With r2SCAN, we obtain for TiV5Mo4 [P4/mmm] a nearest-neighbour bond length d(V–Mo) of 2.61 Å and a nearest-neighbour bond length d(Ti–V) of 2.74 Å. With r2SCAN, we obtain for VFe6Al [P4/mmm] a magnetization of 1.55 T and an electron spin polarisation at ε_F of -31 %. With r2SCAN, we obtain for Ba2Pd3PtSn4 [P-4m2] a real part of the dielectric function at 633 nm of -8.4 and an imaginary part of the dielectric function at 633 nm of 12. With r2SCAN, we obtain for Zr2RuRh [P4/mmm] a resistivity–mean free path product along the worst axis of 10.4 ×10⁻¹⁶ Ω m². Calculations on Ag6ZnIn3 [P21/m] with r2SCAN yield a principal EFG component V_zz at the Zn site of 1.90 ×10²¹ V/m², a η of the EFG at Zn of 0.10, a magnitude of the Zn quadrupole coupling constant of 5.59 MHz and a highest NQR transition frequency for Zn of 1.67 MHz. With r2SCAN, we obtain for Ca2AgZn16 [R3m] a modulus of elasticity in shear of 42.3 GPa, an elastic modulus (E) of 108 GPa, a lateral contraction ratio ν of 0.28, a crystal density of 6.76 g/cm³, a B of 80.7 GPa and a universal anisotropic index of 0.13. With r2SCAN, we obtain for LaPd8Au4 [I4/mmm] a calculated energy gap including spin-orbit interaction of 0.00 eV. Calculations on Ca2BiIrO6 [R-3] with HSE06 yield a calculated minimum direct band gap of 1.33 eV. Calculations on Y4CoSe3 [P2/c] with r2SCAN yield a ΔH_f of -1.55 eV atom⁻¹. With r2SCAN, we obtain for Ni2HfGe [P63/mmc] a 4p-projected electron count per Ge site in the occupied bands of 3.2 and a mean energy of the filled germanium 4p states measured from the Fermi level of -4.15 eV. Calculations on Sc10As3P3 [P-62m] with r2SCAN yield a modulus of elasticity in shear of 67.1 GPa, an elastic modulus (E) of 164 GPa, a lateral contraction ratio ν of 0.23, a crystal density of 4.26 g/cm³, a B of 98.6 GPa and a universal anisotropic index of 0.05. Calculations on Pb2As2Po5 [P-3m1] with r2SCAN+rVV10 yield a principal EFG component V_zz at the Pb site of -1.09 ×10²¹ V/m², a η of the EFG at Pb of 0.00, a principal EFG component V_zz at the As site of -2.32 ×10²¹ V/m², a η of the EFG at As of 0.00, a magnitude of the As quadrupole coupling constant of 17.4 MHz and a highest NQR transition frequency for As of 8.71 MHz.